Crystal  Symmetry  System  Method  Remark  Result
Ge1 Pb1 Sn1 Te4  -  freestanding sheet, +0.8% biaxial strain in its plane  DFT-PBEsol  -  average distance from each atom to its closest neighbor 2.944 angstrom; separation of the outermost nuclei along the surface normal 10.96 angstrom; smallest first-neighbour distance of germanium 2.857 angstrom; maximum first-shell bond length around germanium 3.040 angstrom
F1 H2 La1  No. 191  +2% uniaxial strain along [11-20], other dimensions held  DFT-PBEsol  -  average distance from each atom to its closest neighbor 2.336 angstrom; smallest first-neighbour distance of lanthanum 2.305 angstrom; maximum first-shell bond length around lanthanum 2.420 angstrom
Ru7Co  Cmmm  on the lattice of Fe7Co  DFT-PBEsol  -  average distance from each atom to its closest neighbor 2.363 angstrom; average Ru-site bond length (8 nearest neighbors) 2.436 angstrom
CuAu-ordered GaAlAs2  -  +2% biaxial strain in the (001) plane, other dimensions held  DFT-PBE  -  average distance from each atom to its closest neighbor 2.516 angstrom; smallest first-neighbour distance of gallium 2.526 angstrom; maximum first-shell bond length around gallium 2.526 angstrom
Al1 Ga2 In2 N5  No. 20  +1% uniaxial strain along [010], other dimensions held  DFT-PBE  -  average distance from each atom to its closest neighbor 2.013 angstrom; smallest first-neighbour distance of nitrogen 1.927 angstrom; maximum first-shell bond length around nitrogen 2.169 angstrom
zirconium ditelluride  -  freestanding sheet, +1% uniaxial strain along a shortest lattice vector, other dimensions held  DFT-PBEsol  -  average distance from each atom to its closest neighbor 2.877 angstrom; separation of the outermost nuclei along the surface normal 3.613 angstrom; smallest first-neighbour distance of tellurium 2.877 angstrom; maximum first-shell bond length around tellurium 2.882 angstrom
B7 C1 Cr1 Nb1  No. 6  on the lattice of VCrB7C  DFT-PBEsol  -  average distance from each atom to its closest neighbor 1.758 angstrom; average Nb-site bond length (12 nearest neighbors) 2.215 angstrom
Ag1 Ge2 O6 Tl1  No. 148  on the lattice of AgInGe2O6  DFT-PBEsol  -  average distance from each atom to its closest neighbor 2.004 angstrom; average Tl-site bond length (6 nearest neighbors) 2.232 angstrom
spinel magnesium orthosilicate  -  -2.4% uniaxial strain along [110], other dimensions held  DFT-PBEsol  -  average distance from each atom to its closest neighbor 1.771 angstrom; smallest first-neighbour distance of magnesium 2.032 angstrom; maximum first-shell bond length around magnesium 2.064 angstrom
Ge1 O4 Si1  No. 69  on the lattice of SnSiO4  DFT-PBE  -  average distance from each atom to its closest neighbor 1.743 angstrom; average Ge-site bond length (4 nearest neighbors) 1.834 angstrom
C  -  sheet, +1% uniaxial strain in its plane, at right angles to a shortest lattice vector  DFT-PBE  doubtful: the k-mesh, or the interpolation on it, may be too coarse  average distance from each atom to its closest neighbor 1.424 angstrom; smallest first-neighbour distance of carbon 1.424 angstrom; maximum first-shell bond length around carbon 1.438 angstrom; resulting in-plane strain in the transverse direction -0.274 %
S1 Se2 Sn2 Te1  -  freestanding sheet, -0.75% biaxial strain in its plane  DFT-PBE  -  average distance from each atom to its closest neighbor 2.713 angstrom; separation of the outermost nuclei along the surface normal 3.537 angstrom; smallest first-neighbour distance of selenium 2.724 angstrom; maximum first-shell bond length around selenium 2.768 angstrom
Na2 Se4 Si1 Zn1  No. 164  on the lattice of Ag2ZnSiSe4  PBE+D3(BJ)  -  average distance from each atom to its closest neighbor 2.494 angstrom; average Na-site bond length (2 nearest neighbors) 2.517 angstrom
Al3 Ga2 In3 P8  No. 8  +1.5% biaxial strain in the (001) plane, other dimensions held  DFT-r2SCAN  -  average distance from each atom to its closest neighbor 2.414 angstrom; smallest first-neighbour distance of aluminum 2.365 angstrom; maximum first-shell bond length around aluminum 2.446 angstrom
Ba3Al2Pb2  Immm  on the lattice of Ba3Al2Sn2  DFT-r2SCAN  -  average distance from each atom to its closest neighbor 3.090 angstrom; average Pb-site bond length (2 nearest neighbors) 2.804 angstrom
molybdenum tetraboride  No. 71  +2% biaxial strain in the (001) plane, other dimensions held  DFT-PBEsol  -  average distance from each atom to its closest neighbor 1.867 angstrom; smallest first-neighbour distance of boron 1.781 angstrom; maximum first-shell bond length around boron 1.954 angstrom